alpha-quartz SiO2 (P3_221), carbon-lithium pair (C_O–Li_i), charge 0, spin 1/2, about C1 symmetry, nucleus: Li with 4 O at 1.74 to 2.16 Å, part of the defect, 4.69 Å from the atom with the most spin; DFT-HSE06; smallest-magnitude principal value of the ⁷Li hyperfine tensor: -0.31 MHz; intermediate-magnitude principal value of the ⁷Li hyperfine tensor: -0.33 MHz; largest-magnitude principal value of the ⁷Li hyperfine tensor: 0.48 MHz
beta-Ga2O3 (C2/m), fluorine-lithium pair (F_O–Li_Ga), charge 0, spin 1/2, on the Ga site with 4 O at a mean 1.84 Å and the O site with 3 Ga at a mean 1.91 Å, about C1 symmetry, nucleus: Li with 3 O at 1.82 to 1.95 Å and 1 F at 1.93 Å, part of the defect, 1.95 Å from the atom with the most spin; DFT-HSE06; smallest-magnitude principal value of the ⁷Li hyperfine tensor: 2.84 MHz; intermediate-magnitude principal value of the ⁷Li hyperfine tensor: -5.41 MHz; largest-magnitude principal value of the ⁷Li hyperfine tensor: -6.18 MHz
InGaZnO4 (P2/m), lithium-tungsten pair (Li_Zn–W_In), Ga and Zn ordered in rows, charge 0, spin 1, on the In site with 6 O at a mean 2.19 Å, about C1 symmetry, nucleus: Li with 4 O at 1.96 to 2.05 Å, part of the defect, 3.51 Å from the atom with the most spin; DFT-HSE06 (remark: sensitive to the k-mesh); smallest-magnitude principal value of the ⁷Li hyperfine tensor: -0.34 MHz; intermediate-magnitude principal value of the ⁷Li hyperfine tensor: -0.37 MHz; largest-magnitude principal value of the ⁷Li hyperfine tensor: 1.68 MHz
MgO (Fm-3m), Li on Mg's site next to Li on Mg's site, charge 0, spin 1, about D2h symmetry, nucleus: Li with 4 O at 1.99 to 2.12 Å, part of the defect, 2.38 Å from the atom with the most spin, mean of 2 alike; DFT-HSE06 (remark: HSE06, which gave the structure, may spread the hole too far); smallest-magnitude principal value of the ⁷Li hyperfine tensor: -1.25 MHz; intermediate-magnitude principal value of the ⁷Li hyperfine tensor: -2.43 MHz; largest-magnitude principal value of the ⁷Li hyperfine tensor: -4.18 MHz